{"formula": "amorphous InGaZnO₄ with a low mass density of 5.53 g cm⁻³", "case": "In atom (bonded to 5 O; to 6 O without the defect; 2.27 Å from the defect) at an O vacancy (charge 0; the missing O was bonded to 2 In, 1 Ga and 1 Zn; nearest metals Zn at 1.5 Å, Ga at 1.6 Å, In at 2.3 Å, In at 2.6 Å and Zn at 3.8 Å)", "xc": "r²SCAN", "remark": "not checked against measurements; a learned potential made the glass; with the core hole its sign may differ", "initial-state In 1s binding-energy shift (relative to its element's mean in the defect-free film) [eV]": 0.45, "initial-state In 1s binding-energy shift (relative to the same atom without the defect) [eV]": 0.26}